crystal, symmetry, case, method, remark, defect formation enthalpy ΔH_f [eV]
kesterite-type Cu2ZnGeTe4, -, "neutral Ar interstitial, biaxially strained by +0.8% in the (001) plane, supercell of 40 atoms, pure-element chemical potentials", r2SCAN meta-GGA, doubtful: it includes the strain energy of another functional's geometry, 3.4
Si4Ge3Sn, P3m1, "neutral Si vacancy (next to 1 Si and 3 Sn), relative to the pure elements, supercell of 32 atoms", DFT (PBEsol), -, 1.1
NaCl-type yttrium monosulfide, -, "neutral N interstitial, 32-atom cell, Y-rich growth conditions", SCAN, doubtful: it includes the strain energy of another functional's geometry, -1.1
Al2PAs, P3m1, "neutral As-on-P antisite, biaxially strained by +1.2% in the (0001) plane, supercell of 36 atoms, pure-element chemical potentials", MACE-MPA-0 (machine-learned potential), -, 0.2
In3AlN3P, Pm, "neutral N vacancy (site 1 of 3), relative to the pure elements, supercell of 32 atoms", DFT (PBEsol), -, 1.8
ScGeSbTe4, R3m, "neutral Te vacancy (next to 3 Sb and 3 Sc), relative to the pure elements, supercell of 28 atoms", r2SCAN meta-GGA, doubtful: it includes the strain energy of another functional's geometry, 2.8
wurtzite aluminum phosphide, -, "neutral native Al interstitial, 36-atom cell, Al-rich growth conditions", r2SCAN meta-GGA, -, 3.8
MgPb3O4, P4mm, "neutral O vacancy (2-fold site), 32-atom cell, from the pure elements", SevenNet-0 (machine-learned potential), doubtful: it includes the strain energy of another functional's geometry, 3.6
SnSiC2, P6_3mc, "neutral native Si interstitial, relative to the pure elements, supercell of 32 atoms", DFT-LDA, doubtful: it includes the strain energy of another functional's geometry, 5.8
triarsenic acid, P-1, "neutral O vacancy (site 2 of 5), relative to the pure elements, supercell of 36 atoms", MACE-MPA-0+D3(BJ) (machine-learned potential), -, 3.1
Mo4STe7, P3m1, "neutral Cu interstitial, 36-atom cell, from the pure elements", optB88-vdW, doubtful: it includes the strain energy of another functional's geometry, 1.1
cadmium telluride, -, "neutral Te-on-Cd antisite, 32-atom cell, Cd-rich growth conditions", r2SCAN+SOC, doubtful: it includes the strain energy of another functional's geometry, 3.7